Computed values

Ti3O5 (#12) by r2SCAN+U → mass that the first step gives off as O2 3.6 %
Ba7U7O24 (P1) by r2SCAN+U → mass that the first step gives off as O2 1.6 %
Mn3Cu2O8 (#12) by r2SCAN → mass that the first step gives off as O2 2.5 %
VLiSiO4 (#63) by r2SCAN+U → mass that the first step gives off as O2 5.3 %